Computed values

compound  symmetry  functional  result
Ni4Pt4Cu5  I4/m, No. 87  DFT-r2SCAN  total DOS at the Fermi energy calculated with SOC 0.75 per eV per atom; E_coh (SOC) 4.57 eV/atom
MgHTe  C2/m, No. 12  r2SCAN+rVV10  conduction-band mass along the layers 0.32 m_e; electron DOS effective mass 1.8 m_e; effective conduction band density of states (300 K) 5.9e+19 cm⁻³; splitting between the lowest and second-lowest conduction bands 0.90 eV; valence-band hole effective mass 2.7 m_e; hole eff. mass (in-plane) 3.0 m_e
MgRh2In  P4/mmm, No. 123  DFT-r2SCAN  average atomic basin volume of magnesium from Bader analysis 5.2 Å³; average atomic basin volume of rhodium from Bader analysis 20.9 Å³; average atomic basin volume of indium from Bader analysis 15.3 Å³
MgPdAu6  P-6m2, No. 187  DFT-r2SCAN  V/N 17.1 Å^3/atom